First-principles data

Within PBEsol, La2NiO6Ti(11-20) (R-3, no. 148) (8.3 Å film) (remark: not the ground state) is found to have a largest spin moment on one atom of 1.511 μB. Within HSE12s, BaPd2Sb2 (P4/nmm, no. 129) is found to have a density of states within about 0.2 eV of the Fermi level of 0.435 states/eV per atom.